Crystal; Space group; Case; Method; Remark; Result
TiSTe; P3m1; nanosheet, 1-layer; PBE+D3(BJ); -; average DOS within approximately ±0.2 eV of the Fermi level 0.446 states/eV per atom
ordered Sc0.75In0.25N; C2/m; (010)-oriented surface, 8.0 Å thin film; DFT-PBEsol; -; "nearest-neighbor distance averaged over all atoms 2.142 Å; slab thickness d between the centres of the outermost atoms 6.394 Å; shortest interatomic distance d_min 2.043 Å"
ZrTaMo; Cmmm; -; RPBE; -; average DOS within approximately ±0.2 eV of the Fermi level 1.156 states/eV per atom
germanium carbide; R-3m; -; PBE0; -; computed direct band gap 3.175 eV
ordered In0.5Ga0.5S0.5Se0.5; P3m1; nanosheet, 4 layers thick; HSE06@PBE; -; computed electronic band gap 1.49 eV
Ti5NiBSi2; Amm2; -; DFT-PBE; doubtful: it includes the strain energy of another functional's geometry; formation enthalpy -0.62 eV/atom
NbWS4; P-6m2; Sb-for-Nb substitution, 1/4 substitution; DFT (LDA); doubtful: it includes the strain energy of another functional's geometry; ΔE_sub 4.88 eV
tetragonal lead titanium oxide; -; In-for-Pb substitution, with 25% indium; AM05; -; "total magnetic moment per cell 0.969 μB; largest single-site spin moment (m_max) 0.164 μB"
CdPb; P-6m2; (11-20)-oriented surface, 5.1 Å thin film; WC; doubtful; average DOS within approximately ±0.2 eV of the Fermi level 0.514 states/eV per atom
ordered Si0.125Ge0.875; Cm; neutral missing Si atom, Si-rich environment, 32 atoms per supercell; DFT-PBEsol; doubtful: it includes the strain energy of another functional's geometry; defect formation energy 2.24 eV
Mo3ReS8; Pmm2; neutral missing S atom (site 1 of 4), 24-atom simulation cell; r2SCAN+D3(BJ)-ATM; doubtful; average DOS within approximately ±0.4 eV of the Fermi level 0.307 states/eV per atom
ordered GaSe0.5S0.5; P3m1; nanosheet, 3 layers thick; PBE+D3(BJ); doubtful; ionization potential (IP) 5.90 eV